First-principles data

DFT-r2SCAN predicts that an O atom (bonded to 4 Zn; 3.59 Å from the defect) at interstitial H (charge +1; as a hydroxyl; nearest metals Zn at 2.4 Å, Zn at 2.4 Å, Zn at 2.5 Å, Zn at 2.6 Å and Zn at 2.7 Å) in amorphous In-Zn-O with In:Zn = 1:5 (remark: such values missed their lab check; a learned potential made the glass; includes a lasting rearrangement of the glass; the sign means little, as η is near 1) has a ¹⁷O QCC (C_Q) of -1.63 MHz and a quadrupolar asymmetry of 0.90.